| crystal | space group | system | method | remark | result | experiment |
|---|---|---|---|---|---|---|
| Hf4CrN4 | I4/m, tetragonal | with the lattice vectors of Hf4TiN4 | PBEsol+DMFT | - | largest lasting moment of a d shell in the paramagnet 1.046 μB; largest instantaneous moment of a d shell 2.245 μB; mass enhancement of the quasiparticles 1.947 | - |
| Ba2SrS3 | P-3m1, trigonal | - | DFT (r2SCAN) | - | elastic constant C13 32.86 GPa; elastic constant C33 76.70 GPa; elastic constant C44 36.07 GPa; Poisson's ratio (Hill average) 0.249; longitudinal speed of sound in a polycrystal 4.563 km/s; transverse speed of sound in a polycrystal 2.637 km/s | - |
| KBe2BO3F2 | R32, rhombohedral | initialized in the C2 phase | DFT (PBEsol) | - | energy relative to the R-3c structure 0.00 meV/atom | - |
| Cu2GeSe3 (copper germanium selenide) | Cmc21, orthorhombic | (010) in-plane biaxial strain of -1.5% | N12-SX | - | calculated band gap 0.95 eV | unstrained Cu2GeSe3 (diamond type): band gap = 0.8 eV |
| TaNbRuCo3 | R3m, rhombohedral | (11-20) in-plane biaxial strain of +0.8% | DFT (PBEsol) | - | lattice constant a 4.761 Å; lattice constant c 12.07 Å; density 11.68 g/cm³; mean distance to the nearest neighbour 2.507 Å; shortest distance from Nb to its first shell of neighbours 2.776 Å; longest distance from Nb to its first shell of neighbours 2.966 Å | - |
| CrMnGe | P63/mmc, hexagonal | - | DFT (LDA) | doubtful | net moment 0.11 μB/atom | - |
| Hf3Nb3Ge2Si | P-62m, hexagonal | with the lattice vectors of Ti3Nb3Ge2Si | DFT (r2SCAN) | - | mean distance to the nearest neighbour 2.605 Å; mean distance from the Hf site to its 12 nearest neighbours 2.855 Å | - |
| Zr3HfSe2Te6 | P2/m, monoclinic | (010) in-plane biaxial strain of -1.2% | rev-vdW-DF2 | - | volume 28.2 Å³/atom | - |
| MgAgInTe3 | Cm | - | evGW0@PBEsol | - | calculated band gap 1.22 eV | - |
| Mg2Pb3S3Se2 | Imm2 | -1% biaxial strain in the (001) plane | DFT (r2SCAN) | - | mean electron mass 0.31 m_e | - |
| In3Ga2Sb4As | I-4m2, tetragonal | - | DFT (PBEsol) | - | volume 30.9 Å³/atom | - |
| Mn2Mo2Cr3Ru | Pmmm, orthorhombic | pressurized to 9 GPa | BEEF-vdW | doubtful | density of states within about 0.2 eV of the Fermi level 1.033 states/eV per atom; spin polarisation near the Fermi level 34.53 %; largest spin moment on one atom 2.759 μB | - |